Simulation summary

crystal & space group & case & theory & remark & result \\
\hline
TMS-capped α-cristobalite SiO$_{2}$(101) (2.4 OTMS/nm², 2.4 OH/nm²) & - & etch step (*O)Si(CH3)3 + HBr(g) → (*O)SiBr(CH3)2 + CH4(g) (HBr replacing CH3), lateral cell area of 1.63 nm² & ωB97M-V//r2SCAN+rVV10 & r2SCAN+rVV10 missed its lab check on barriers & activation barrier (from the adsorbed state) 1.47 eV; transition-state energy (relative to the separated reactants) 1.13 eV; reverse barrier (from the adsorbed products) 2.45 eV; overall barrier (largest rise from any state to a later one, desorption included) 1.47 eV \\
Si3N4 on the polar faces of GaN & - & Si atom (bonded to 3 N at 1.68 to 1.72 Å and 1 Si at 2.33 Å; 4.0 Å from the defect's centre; 2.3 Å into the amorphous Si3N4 from the interface at the N face (000-1) of GaN) at an N vacancy (charge -1; 5.5 Å into the amorphous Si3N4 from the interface at the Ga face (0001) of GaN) in a stack & PBEsol ΔSCF on HSE06 geometries & atoms' shifts narrowly missed their lab check; one small model of the interface; includes a wider rearrangement of the stack; atoms move off their sites; a bond of the stack has broken; the frozen core made Si's shifts 12% too large in test molecules & core-level Si 2p binding-energy shift (relative to the mean line inside the amorphous Si3N4 without the defect) -1.21 eV; initial-state part of the Si 2p shift (relative to the mean line inside the amorphous Si3N4 without the defect) -1.08 eV; final-state (screening) part of the Si 2p shift (relative to the mean line inside the amorphous Si3N4 without the defect) -0.13 eV \\
nitrided SiO$_{2}$ layer on (001)-oriented Si & - & Si atom (bonded to 1 H at 1.50 Å, 1 N at 1.75 Å and 2 Si at 2.33 to 2.35 Å; bonded to the added H; 1.3 Å into the Si from the interface) at a regular Si-Si bond with added 2 H (charge 0; 1.3 Å into the Si from the interface) in a stack & r2SCAN ΔSCF on HSE06 geometries & atoms' shifts narrowly missed their lab check; one small model of the interface; the frozen core made Si's shifts 12% too large in test molecules & core-level Si 2p binding-energy shift (relative to the same atom without the defect) 0.02 eV \\
monoclinic ZrHfO$_{4}$ & Pc, No. 7 & defect pair of H at an interstitial site and a vacant Hf site, alloy with ordered site occupancies, energetically preferred defect structure taken separately for each charge & DD-r2SCAN & not checked against measurements & lowest principal value of the elastic dipole (positive if it expands the crystal) (charge -3, Fermi level at the valence band top) 3.5 eV; middle principal value of the elastic dipole (positive if it expands the crystal) (charge -3, Fermi level at the valence band top) 12.2 eV; highest principal value of the elastic dipole (positive if it expands the crystal) (charge -3, Fermi level at the valence band top) 14.5 eV \\
α-Al$_{2}$O$_{3}$ & - & Fe at an interstitial site, charge 0, spin 1, about S6 symmetry, nucleus: Al with 6 O at 1.87 to 2.05 Å and 1 Fe at 2.13 Å, 2.13 Å from the atom with the most spin, mean of 2 alike & PBEsol on HSE06 geometries & the isotropic part lacks core polarization & isotropic ²⁷Al hyperfine coupling a -50.2 MHz; axial ²⁷Al hyperfine coupling b (A∥ = a + 2b) 0.79 MHz \\
oxygen vacancy in amorphous In–Ga–O (In:Ga = 3:1) & - & mean across samples & DD-PBE0 & a learned potential made the glass; not checked against measurements & long-range migration barrier from the deepest site (charge +2) 1.45 eV \\
W(110) (clean surface) & - & (cyclopentadienyl)tris(dimethylamido)hafnium adsorbed on a full inhibitor layer of hexafluoroacetylacetone (enol) (bound by Hhfac → C5HO2F6* + ½ H2; 2.0 per nm²), less one molecule per cell,, lateral cell area: 1.48 nm² & transition-state theory on optB88-vdW//r2SCAN+rVV10 & not checked against measurements; with estimated vibrations & Arrhenius activation energy of molecular desorption (250 °C) 2.47 eV; log10 of the rate constant of molecular desorption in s⁻¹ (150 °C) -5.5; log10 of the rate constant of molecular desorption in s⁻¹ (250 °C) 0.2; log10 of the rate constant of molecular desorption in s⁻¹ (350 °C) 4.0 \\
the reaction CHCHC* → CHCC* + H* on Al-terminated Al3Ti(110) & - & - & harmonic transition-state theory on rev-vdW-DF2 & this method missed its lab check on barriers; the surface itself rearranges; the saddle is mainly another motion than the bond's breaking & log10 of the forward rate constant in s⁻¹ (200 °C) 0.9; log10 of the forward rate constant in s⁻¹ (300 °C) 3.0; log10 of the forward rate constant in s⁻¹ (400 °C) 4.6; log10 of the backward rate constant in s⁻¹ (300 °C, per site at unit coverages) 3.9 \\
gas-phase reaction SiH4 → SiH2 + H2 & - & - & transition-state theory on r2SCAN-D4//PBE0-D3(BJ) with Lindemann falloff & the same calculation in ωB97M-V missed its lab check on main-group rates; the saddle lies below the separated products & log10 of the rate constant in s⁻¹ (300 °C, in 100 Pa of N2) -10.5 \\
Ca and Si co-doped wurtzite AlN (16.7% and 16.7% of cation sites, respectively) & - & fully relaxed, single Al$_{32}$Ca$_{8}$Si$_{8}$N$_{48}$ SQS & r2SCAN+rVV10 & - & effective coordination number of Al 3.8; mean bond length of Al 1.893 Å; effective coordination number of Ca 4.0; mean bond length of Ca 2.254 Å; effective coordination number of Si 3.8; mean bond length of Si 1.772 Å \\
the gas-phase dissociative ionization e⁻ + InMe(OH) → InMe + OH⁺ + 2 e⁻ & - & - & ωB97M-V//ωB97X-D3(BJ) & not checked against measurements & thermochemical threshold energy at 0 K 15.41 eV \\
β-Si$_{3}$N$_{4}$ & - & defect pair of a vacant N site and substitutional Mg on the Si site, charge -2, spin 1/2, on the N site with 3 Si at a mean 1.73 Å, about Cs symmetry, nucleus: Mg with 3 N at 1.99 to 2.00 Å, part of the defect, 2.72 Å from the atom with the most spin & DD-PBE0 on HSE06 geometries & - & quadrupole coupling eQVzz/h of ²⁵Mg 3.13 MHz; net spin on the atom (in its Voronoi cell) 0.082 electrons \\
isolated neutral Cl–Au diatomic system & - & lowest-energy electronic solution found, vs. two non-interacting atoms & scalar-relativistic PBE0 & not checked against measurements & interaction energy (0.3 Å apart) 7819.5 eV; interaction energy (0.35 Å apart) 5259.1 eV; interaction energy (0.4 Å apart) 3648.2 eV; interaction energy (0.45 Å apart) 2583.1 eV; interaction energy (0.5 Å apart) 1871.0 eV; interaction energy (0.6 Å apart) 1049.0 eV \\
gas-phase EI fragmentation pathway CHFClBr + e⁻ → CFClBr + H⁺ + 2e⁻ & - & - & B2GP-PLYP-D3(BJ)//ωB97X-D3(BJ) & this method's mean absolute error is over its lab check's limit & thermochemical threshold energy at 0 K 17.60 eV \\
Si(100)-(2×1):H with one H on each dimer atom & - & etch step (*Si)2(*SiH)SiF + HF(g) + NH3(g) → (*Si)2SiF2 + *SiH2 + NH3(g) (HF breaking the Si-Si dimer bond, with NH3 as the proton's relay), lateral cell area of 1.18 nm² & ωB97M-V//r2SCAN+rVV10 & r2SCAN+rVV10 missed its lab check on barriers; a higher saddle may lie on the way; the saddle covers only a later part of the step & activation barrier (from the adsorbed state) 0.47 eV; transition-state energy (relative to the separated reactants) -0.46 eV \\
fcc Ag(111) with 4.3 O atoms per nm², deposited at random and annealed & - & mean of 2 samples, 117 Å² surface cell & r²SCAN & some of the deposited atoms didn't stay & mean Ag-O bond length between added atoms and the substrate 2.17 Å \\
gas-phase reaction Hf(NMe2)3(OPh) → Hf(NMe2)3 + OPh & - & - & a collision-limit estimate on CCSD(T)//PBE0-D3(BJ) & not checked against measurements & log10 of an upper bound on the high-pressure rate constant in s⁻¹ (200 °C) -31.2; log10 of an upper bound on the high-pressure rate constant in s⁻¹ (300 °C) -22.4; log10 of an upper bound on the high-pressure rate constant in s⁻¹ (400 °C) -16.2 \\
a-InGaZnO (In:Ga:Zn = 1:2:1) & - & O atom (of a hydroxyl; neighbours Ga at 1.87 Å (which has 4 O), In at 2.13 Å (5 O); H at 1.001 Å; 1.0 Å from the defect) at interstitial H (charge +1; as a hydroxyl; nearest metals In at 2.5 Å, Ga at 2.5 Å, In at 2.6 Å, Ga at 3.0 Å and Ga at 3.0 Å) & HSE06 on r2SCAN geometries & such values missed their lab check; a learned potential made the glass; includes a lasting rearrangement of the glass & quadrupole coupling C_Q of ¹⁷O 7.41 MHz; field-gradient asymmetry η 0.47 \\
polar orthorhombic HfO$_{2}$ containing Si on 12.5% of the cation sites in a planar arrangement, adjacent cation planes normal to the a axis being filled in turn & - & Hf$_{28}$Si$_{4}$O$_{64}$ supercell, cell shape and volume relaxed to zero stress & r2SCAN+rVV10 & - & mean static permittivity (at fixed strain) 21.8; static permittivity along the long axis a (at fixed strain) 18.1; static permittivity along b (at fixed strain) 22.8; static permittivity along the polar axis c (at fixed strain) 24.4 \\
InGaZnO$_{4}$ in a low-density amorphous state at 4.75 g/cm³ & - & O atom (bonded to 2 In, 1 Ga and 1 Zn at 1.89 to 2.19 Å), defect-free, melt-quenched sample 3 & r2SCAN with semicore states & such values missed their lab check; a learned potential made the glass & quadrupole coupling C_Q of ¹⁷O -2.97 MHz \\
the reaction Al(C2H5)Cl2* → AlCl2* + C2H5* on Al/Co-terminated CoAl(110) & - & - & rev-vdW-DF2 & - & Al-C distance in the transition state (breaking bond) 2.43 Å; magnitude of the transition state's imaginary frequency (rigid slab) 175 cm-1; net Bader charge on the adsorbate in the transition state -0.22 e; zero-point correction to the forward barrier -0.07 eV \\
fragmentation pathway [LaCl$_{2}$Br]⁺ → LaClBr + [Cl]⁺ (gas phase) & - & - & ωB97M-V//ωB97X-D3(BJ) & not checked against measurements & dissociation energy at 0 K 8.65 eV \\
the gas-phase dissociative ionization e⁻ + SiCl2(OH2) → SiCl(OH2) + Cl⁺ + 2 e⁻ & - & - & ωB97M-V//ωB97X-D3(BJ) & not checked against measurements & thermochemical threshold energy at 0 K 17.56 eV \\
H interstitial in an Mo(110)/amorphous Al$_{2}$O$_{3}$/Mo(110) stack & - & distance to the outermost electrode plane 1.3 Å, interface 1, sheet density 8.9×10¹³ cm⁻² & LAK & one site in one model; only its sign was checked against measurements & shift of the electron barrier (positive if the effective work function rises) 0.01 eV \\